Sn5Ge9 (Imm2); LDA; density of states within about 0.4 eV of the Fermi energy 0.093 states/eV per atom
Cu2CdIn2Se5(010) slab (Cm), 4.1 Å thick film; SevenNet-l3i5 (machine-learned potential); surface energy γ 0.25 J/m²
Pd2CuAl3 (P-3m1); EAM (force field) (remark: without LO-TO splitting); highest phonon wavenumber at q = 0 (without LO–TO splitting) 255 1/cm
BaMgO2(001) slab (Pnma), 12.0 Å thick film; r2SCAN; calculated minimum direct energy gap 3.498 eV
Au3Zn(11-20) slab (P-6m2), 4.4 Å thick film; HSE06 (remark: doubtful: it includes the strain energy of another functional's geometry); surface energy γ 0.95 J/m²
Ru4Ni(001) slab (Immm), 19.6 Å thick film; PBEsol; work function 4.54 eV
MgAlNO (Pca21), gallium substituting for aluminum, doped with 6.25% gallium; HSE06; calculated widest gap in the density of states around EF 4.280 eV; calculated energy gap between occupied and unoccupied states 4.280 eV
PbTi2O5 (Pmmn); HSE12s; calculated bandgap 4.25 eV